DFT results

Crystal & Symmetry & Functional & Formation energy [eV per atom] \\
\hline
La2NiAg2 & I4/mmm & DFT-r2SCAN & -0.21 \\
Mg$_{15}$Ti$_{16}$OsO$_{48}$ & R3, No. 146 & DFT-r2SCAN & -3.14 \\
ordered In$_{1.5}$Ga$_{0.5}$S$_3$ & I4$_1$/amd, No. 141 & r2SCAN+rVV10 & -0.77 \\
Sr$_4$Pd & Cmmm, No. 65 & r2SCAN+rVV10 & -0.27 \\